First-principles data

reaction NiCp(NO)(g) + SiH2Cl2(g) → NiSi(s) + 2/3 CpH(g) + 1/3 C2H2(g) + CO(g) + 1/6 H2(g) + 1/2 N2(g) + 2 HCl(g)
functional: ωB97M-V with measured sublimation enthalpies and rev-vdW-DF2's formation energy of the solid
remark: this method missed its lab check
enthalpy of reaction at 298 K: -1.81 eV

gaseous BH3(PH3), name: trihydrido(phosphine)boron
functional: ωB97X-D3(BJ)
ZPVE: 1.560 eV
lowest harmonic frequency: 243 cm⁻¹
highest harmonic frequency ω_max: 2548 cm⁻¹

interstitial O at a high-Σ asymmetric grain boundary in bcc Mo (Σ75, (3 -4 0)/(2 -11 10), 52.2°), site at rank 27 of 142 in descending stability according to a machine-learned interatomic potential, solute atoms per area 0.67 nm⁻²
functional: r2SCAN
remark: the solute changed the boundary's structure
d_min(O-Mo): 2.06 Å
Bader charge of the O solute: -1.24 e
Voronoi volume of the O solute: 12.1 Å³

Cl/α-cristobalite SiO2(101) at a coverage of 4.9 nm⁻², etch step (*O)3SiCl + HF(g) → (*O)3SiF + HCl(g) (HF replacing Cl), 1.63 nm² supercell
functional: r²SCAN+rVV10
remark: not checked against measurements
reactant adsorption energy (negative if bound): -0.27 eV
net energy change from isolated reactants to isolated products: -0.55 eV
E(adsorbed products) − E(separated reactants): -0.76 eV
desorption energy E_des of the volatile product: 0.21 eV

molybdenite (molybdenum disulfide) [P63/mmc, #194], H–H defect pair (H_{i}–H_{i}), 2H polytype, at the measured lattice, charge 0, Ci symmetry
functional: HSE06
length of the defect's H-H bond: 0.752 Å

amorphous Si3N4, surface groups: 4.3 NH2/nm² + 4.3 NH/nm², inhibitor layer of trichloro(propyl)silane (bound by Si(nPr)Cl3 + H* → SiC3H7Cl2* + HCl), 1.16 nm² surface unit cell
functional: rev-vdW-DF2//r²SCAN+rVV10
remark: r2SCAN+rVV10 missed its lab check on layers' densities and losses; one patch of a glass that a learned potential made; sensitive to the site; the slab has a lower form
areal density at saturation (limit: no sites left, or further molecules bound more than 0.8 eV less strongly than the first): 2.6 molecules per nm²

anatase TiO2 with 1 Ti replaced by Ge in a supercell of 16 formula units, under stress-free conditions
functional: r²SCAN+rVV10
remark: this method missed its lab check; these methods wrongly put other TiO2 phases below rutile
energy relative to rutile: 9.5 meV per formula unit

the reaction AlH(acac)* → AlH* + acac* on Co(0001), acac: acetylacetonate
functional: r²SCAN+rVV10//rev-vdW-DF2
remark: this method puts whole depositions too far uphill
surface reaction energy ΔE, each adsorbate in its own cell: 1.21 eV